Computed values

ordered Ba3Sb0.5P1.5 (space group I-42d, No. 122) | HSE | calculated energy gap: 0.49 eV